Compound, Space group, Case, Theory, Remark, Result
Sr2BaSb2, P-3m1, -, evGW@r²SCAN, -, calculated minimum direct energy gap 1.961 eV
AlCoIrTa, R3m, -, N12, -, magnetic moment 0.00 μB per atom
VHfSc2O, P4/mmm, -, AM05, not the ground state, magnetic moment 0.21 μB per atom
B20 ruthenium monosilicide, -, under uniaxial strain of -3% in the [001] direction, CHGNet 0.3.0 (machine-learned potential), -, lowest optical phonon frequency at Γ (imaginary shown as negative) 66.46 cm^-1
TiVSiGe3, C2, -, HSE06 hybrid DFT, -, DOS within ~0.2 eV of E_F 0.275 states/eV per atom
TaRh, P4/mmm, -, HSE12, without LO-TO splitting, highest phonon wavenumber at q = 0 (without LO–TO splitting) 199 cm^-1
Ga2ZnMgBa, I-4m2, "+2% strain along the [110] axis, no transverse cell relaxation", DFT (PBEsol), -, lowest optical phonon frequency at Γ (imaginary shown as negative) 80.11 cm^-1
VCsN2, Fd-3m, -, PET-OMAD-S (machine-learned potential), without LO-TO splitting, highest phonon wavenumber at q = 0 (without LO–TO splitting) 1037 cm^-1
Hg3BeS2Se2, Fmm2, under biaxial strain of -2% in the (001) plane, DFT (PBEsol), doubtful: the gap is so narrow that the bands may be crossed or inverted, calculated band-gap energy 0.11 eV
CuLaBaO4, I4mm, -, r2SCAN meta-GGA, -, cell length a 3.910 angstrom; unit-cell parameter c 12.84 angstrom; mass density 6.835 g/cm^3; mean nearest-neighbour distance 2.160 angstrom; min. Cu–1NN distance 1.958 angstrom
Na2PdS2, Immm, -, RPA@r²SCAN, -, ΔH_f -1.05 eV/atom
InAl2Co4Mn, Pmmm, -, LDA+SOC, -, DOS within ~0.2 eV of E_F 0.588 states/eV per atom; maximum local spin moment 2.591 Bohr magnetons; largest magnitude of the atomic orbital moment μ_L 0.022 Bohr magnetons